DFT results

MACE-MPA-0 (machine-learned potential) run on TaNb15 (space group Cmmm), neutral O interstitial, 32-atom cell, Nb-rich finished: formation energy = -3.0 eV
PET-OMat-S (machine-learned potential) run on Ti-Ag-Al compound Ti2AgAl3 (space group Cmmm), (010) face, 18.6 Å thick finished: surface energy = 1.7 J/m2